DFT results

Calculations on the band of the antisymmetric Si-C stretch of CH3 bonded to Si (mixed with the rock of CH3 bonded to Si; skeletal bend at Si bonded to two C, N and O; one mode per cell) at the reacting site after the step O-H* + SiMe2(NMe2)2 → O-SiMe2(NMe2)* + HNMe2 on α-cristobalite SiO2(101) with 4.9 single silanols per nm² (1.6 nm² cell) with DFT (PBEsol) (remark: the product may have lower forms) yield an average bond length for the stretching mode of 1.857 Å.
Calculations on the band of the N-C stretch of CH3 bonded to N (mixed with the C-C stretch of CH3 bonded to C; 3 modes per cell) at the reacting site after the step Si-H* + Hf(NEtMe)4 → Si-Hf(NEtMe)3* + HNEtMe on Si(111):H with one H on every atop site (cell covering 1.2 square nanometres) with DFT (PBEsol) (remark: the product may have lower forms) yield an average bond length for the stretching mode of 1.449 Å.
Calculations on the band of the Si-O stretch of OH bonded to Si (mixed with the antisymmetric Si-N stretch of NH bonded to two Si; motion of the slab's own bonds; 15 modes per cell) on β-Si3N4(0001) with surface densities of 6.0 nm⁻² for OH and 6.0 nm⁻² for NH (cell covering 1.5 square nanometres) with r2SCAN+rVV10 yield an average bond length for the stretching mode of 1.632 Å, a bond-projected interatomic force constant in Cartesian coordinates of 26.0 eV/Å² and a portion of the band attributable to the stated motion of 39 %.